First-principles data

HSE06 hybrid DFT gives SrIn₂SnBr₆ (space group R3, no. 146) a computed smallest direct band-gap energy E_g,dir of 3.31 eV, a computed band gap with SOC of 3.26 eV and a computed minimum direct band gap with spin-orbit coupling of 3.26 eV. r2SCAN meta-GGA predicts that Co₃PdGa₄ (space group Pmmm, no. 47) has a bulk modulus of 170 GPa. r2SCAN + SOC gives KNa₃Ag₂P₂ (space group Pm, no. 6) a valence-band spin splitting Δ_v of 0.00 meV, a SOC-induced conduction-band spin splitting of 0.00 meV and a spin-splitting parameter α of the conduction band of 0.21 eV Å. r2SCAN meta-GGA gives ScZrPd2 (space group P4/mmm) a number of 3d electrons per scandium atom in filled states of 1.7, a barycentre of the filled part of the Sc 3d band referenced to the Fermi energy of -2.54 eV, a number of 4d electrons per zirconium atom in filled states of 2.9, a barycentre of the filled part of the Zr 4d band referenced to the Fermi energy of -2.22 eV, a number of 4d electrons per palladium atom in filled states of 9.2 and a barycentre of the filled part of the Pd 4d band referenced to the Fermi energy of -3.73 eV. r2SCAN meta-GGA predicts that Ag₃Zn (space group P4/mmm, no. 123) has a ρλ along the worst axis of 9.26 ×10⁻¹⁶ Ω m². r2SCAN meta-GGA predicts that Sc₃Au₄Sn₄ (space group Immm, no. 71) has a volume per atom of 21.7 Å^3/atom. r2SCAN meta-GGA gives La₂Pd₄Sn₃Ge (space group P-4m2, no. 115) an absolute value of eQV_zz/h at the germanium nucleus of 41.1 MHz and a highest NQR transition frequency for Ge of 6.85 MHz. r2SCAN+U+rVV10 gives K₂TlCuCl₅ (space group P4/mmm, no. 123) a volume per atom of 26.2 Å^3/atom.